Computed values

- Si(CH3)(N(C(CH3)(NCH3))(CH3))(ads) on ruthenium (0001): rev-vdW-DF2 Si-C bond length within the adsorbate 1.89 Å